Hg3S2 (C2/m)
functional: r²SCAN+rVV10
mass density: 8.78 g/cm³
crystal binding energy relative to isolated atoms: 1.81 eV/atom

orthorhombic RbTaF6 (Cmcm, #63)
functional: DFT-r2SCAN
mass density: 2.65 g/cm³
crystal binding energy relative to isolated atoms: 5.23 eV/atom

SrMoN2 (P63/mmc)
functional: DFT-PBE
magnetic moment: 0.00 Bohr magnetons per atom

hexagonal Ti3SiC2 (P63/mmc, #194)
functional: DFT-r2SCAN
modulus of elasticity in shear: 148 GPa
Young modulus: 354 GPa
expt.: shear modulus = 134 GPa (ceramic), Young's modulus = 320 GPa (312 MAX phase, ceramic, approximate)